First-principles data

bare a-HfO2, reaction Hf(NMe2)4 → Hf(NMe2)3* + NMe2* (dissociative adsorption), in-plane supercell area of 1.19 nm² by HSE06-D3(BJ)//r²SCAN+rVV10 (remark: r2SCAN+rVV10 missed its lab check on barriers; a higher saddle may lie on the way; one patch of a glass that a learned potential made; the saddle covers only a later part of the step; the saddle covers only part of the step; the saddle may be that of another motion) -> activation barrier for the reverse reaction 0.17 eV
amorphous SiO2 surface with 4.1 OH nm⁻², etch step (*O)2SiF2 + HF(g) → (*O)SiF3 + *OH (HF breaking the Si-O back bond, with a neighbouring group of the surface as the proton's relay), bonded neighbors of one Si in the initial state: F (1.58 Å), F (1.58 Å), O (1.59 Å), O (1.61 Å), lateral cell area 1.45 nm² by ωB97M-V//r²SCAN+rVV10 with a CCSD(T) cluster correction (remark: r2SCAN+rVV10 missed its lab check on barriers; one patch of a glass that a learned potential made; one site of one small amorphous model; the surface is metastable, as it has a lower form) -> activation energy of the reverse reaction 2.43 eV
hydroxylated bixbyite Y2O3(111), with 3.1 bridging OH per nm², reaction OH* + MeSO3H → O3SMe* + H2O (surface group's replacement), 1.94 nm² cell by HSE06-D3(BJ)//r²SCAN+rVV10 (remark: not checked against measurements; a barrierless path may exist; a higher saddle may lie on the way; a lower path may exist; the product isn't quite the equation's; the saddle covers only a later part of the step; the saddle covers only part of the step; the saddle may be that of another motion) -> reverse reaction barrier relative to the adsorbed product state 0.79 eV
(100)-oriented Si0.5Ge0.5 with a 2×1 surface whose dimer atoms each carry one Cl, etch step (*Si)GeCl3 → *SiCl + GeCl2(g) (GeCl2 leaving; once the site has reacted with 2 HCl), at the Ge initially coordinated to three Cl (2.15, 2.15, 2.15 Å) and one Si (2.43 Å), cleavage of its 2.15 and 2.43 Å bonds, 1.22 nm² surface cell by HSE06-D3(BJ)//r²SCAN+rVV10 with a ωB97M-V cluster correction (remark: r2SCAN+rVV10 missed its lab check on barriers; includes the strain of a crowded layer; may include the relief of strain in an etched pit; one random arrangement of the alloy) -> activation energy of the reverse reaction starting from the adsorbed products 1.32 eV
hydroxylated monoclinic ZrO2(-111) at 2.3 terminal OH nm⁻², 2.3 bridging OH nm⁻² and 2.3 H2O nm⁻², etch step *Zr + *OH + HF(g) + HF(g) → *Zr-F + HF(g) + H2O(g) (HF turning OH into H2O, with a second HF as the proton's relay), simulation cell of 1.33 nm² by HSE06-D3(BJ)//r²SCAN+rVV10 (remark: not checked against measurements; a higher saddle may lie on the way; a lower path may exist; the product is barely a minimum; the saddle covers only a later part of the step; the saddle covers only part of the step) -> activation energy of the reverse reaction starting from the adsorbed products 0.00 eV
Si_3≡C• defect near the interface of SiO2 on the polar faces of 4H-SiC, 0.8 Å into the 4H-SiC from interface 2, the C face, (000-1), of 4H-SiC against SiO2, total charge 0, reaction: C-H + HCl → C-Cl + H2 by HISS (remark: one path at one site in one model; the products have a lower arrangement; not checked against measurements) -> reverse reaction barrier 1.78 eV
clean (110) face of GaSb, reaction As(CH3)3(g) → As(CH3)2* + CH3* (dissociative adsorption; As(CH3)2 goes to the Sb atom and CH3 to the Ga atom) at two bonded surface atoms (bare Ga and bare Sb), A = 1.58 nm² per surface cell by RPBE//r²SCAN+rVV10 (remark: r2SCAN+rVV10 missed its lab check on barriers; a lower path may exist; one fragment hasn't reached its own site; other bonds change too) -> activation energy of the reverse reaction 0.03 eV
normal As-As bond close to the interface between Al2O3 and the As-terminated GaAs(001) surface, 1.0 Å into the GaAs from interface 1, the upper As-terminated (001) face of GaAs against Al2O3, total charge 0, reaction: As-As + NH3 → As-NH2 + H-As by r2SCAN (remark: one path at one site in one model; the products have a lower arrangement; not checked against measurements) -> reverse reaction barrier 0.05 eV, reaction energy, ΔE 1.91 eV
(0001) face of beta-Si3N4 carrying 6.0 NH2 and 6.0 NH groups per square nanometer, etch step (*N)2Si(OH)2 + HF(g) → (*N)SiF(OH)2 + *NH (HF breaking the Si-N back bond; once the site has reacted with 1 H2O; the site also has a dative bond to *NH2), simulation cell of 1.50 nm² by HSE06-D3(BJ)//r²SCAN+rVV10 (remark: r2SCAN+rVV10 missed its lab check on barriers; a higher saddle may lie on the way; a lower path may exist; includes the relief of any strain from the step before; other bonds change too) -> reverse barrier height 2.34 eV
threefold-coordinated Ge atom with one dangling bond and three Ge neighbours, near the interface between HfO2 and Ge(001), 0.6 Å into the Ge from interface 1, the upper (001) face of Ge against HfO2, total charge +1, reaction: Ge-H + H on an anion → bare Ge + H2 by HISS (remark: one path at one site in one model; an end point may not be fully relaxed; may include a change elsewhere in the stack; more than one step, with one saddle converged; the path dips below its end; not checked against measurements) -> reverse reaction barrier 0.05 eV
clean Cu2O(111) surface, etch step *Cu + *OH + HCl(g) → *Cu-Cl + H2O(g) (HCl turning OH into H2O; once the site has reacted with 1 HCl), simulation cell of 1.24 nm² by RPBE//r²SCAN+rVV10 (remark: not checked against measurements; a barrierless path may exist; a higher saddle may lie on the way; other bonds change too; the saddle covers only a later part of the step; the saddle covers only part of the step; the surface is metastable, as it has a lower form) -> activation energy of the reverse reaction starting from the adsorbed products 0.83 eV
hydroxylated hexagonal La2O3(0001) (10.0 OH nm⁻²), reaction O-H* + MoO2Cl2 → O-MoO2Cl* + HCl (first ligand exchange), A = 1.20 nm² per surface cell by ωB97M-V//r²SCAN+rVV10 (remark: r2SCAN+rVV10 missed its lab check on barriers; a higher saddle may lie on the way; a lower path may exist; the saddle covers only a later part of the step; the saddle covers only part of the step; the saddle may be that of another motion) -> Eb,rev from an intermediate state 0.09 eV
clean rhodium (111) surface, reaction CCTBA → CO* + C11H10Co2O5* (dissociative adsorption), A = 0.99 nm² per surface cell by rev-vdW-DF2//r²SCAN+rVV10 (remark: r2SCAN+rVV10 missed its lab check on barriers; its electronic state is in doubt; other bonds change too; r2SCAN+rVV10's magnetism here may be an artefact) -> activation energy of the reverse reaction 1.88 eV
hydroxyl-terminated α-Al2O3(0001), 15.3 bridging OH per nm², reaction O-H* + VOCl3 → O-VOCl2* + HCl (first ligand exchange), A = 1.37 nm² per surface cell by r²SCAN+rVV10 (remark: this method missed its lab check on barriers; a higher saddle may lie on the way; the saddle covers only a later part of the step; the saddle covers only part of the step) -> reverse reaction barrier relative to the adsorbed product state 0.29 eV
regular Al–O bond near the a-Al2O3/SnO(001) interface, 0.4 Å into the amorphous Al2O3 from interface 1, total charge 0, reaction: Al-O + HF → Al-F + H-O by HISS (remark: one path at one site in one model; the bonds that change differ from those named; an end point may not be fully relaxed; may include a change elsewhere in the stack; more than one step, with one saddle converged; HSE06 and r2SCAN have different tops; not checked against measurements) -> reverse reaction barrier 1.15 eV
H-covered Si(001)-2×1 with unrebonded SB steps, reaction BH3(g) + H* → BH2* + H2(g) (exchange with a surface group; the two bonds swap partners) at a surface Si atom at a step's edge, 4.73 nm² cell by ωB97M-V//r²SCAN+rVV10 (remark: not checked against measurements; a higher saddle may lie on the way; the saddle covers only a later part of the step; the saddle covers only part of the step) -> reverse reaction barrier relative to the adsorbed product state 0.12 eV